Task: estimate the r2SCAN-L result for Ag3ScMg4 in Im-3m, #229.
Answer: E_form -0.04 eV atom⁻¹

Q: What does HSE give for AuRb in P-6m2, #187?
A: The calculated min. direct gap is 2.663 eV.

Q: What does HSE give for TlK2RbBr4 in P2/m, #10 (+3.6% isotropic strain within the (001) plane)?
A: The calculated min. direct gap is 4.670 eV.

Q: What does HSE give for AlMo3Nb2 in R-3m, #166?
A: The E_form is -0.13 eV atom⁻¹.

Q: What does AM05 give for In3Ni2 in P-3m1, #164 (uniaxial [11-20] strain of +0.8%)?
A: The N(E) within ~0.2 eV of EF is 0.341 states/eV per atom.

Q: What does GGA-PBEsol give for VCuAg2Te4 in P-42m, #111?
A: The minimum optical phonon frequency ω_min at the Γ point (imaginary modes negative) is 38.74 cm⁻¹.

Task: estimate the PET-OMAD-S (machine-learned potential) result for CuMg2AlS4 in I-4.
Answer: minimum optical phonon frequency ω_min at the Γ point (imaginary modes negative) 95.28 cm⁻¹

Q: What does GGA-PBEsol give for Ni2LuMgP2 in P-3m1, #164?
A: The ρ(300 K) is 18.9 μΩ·cm.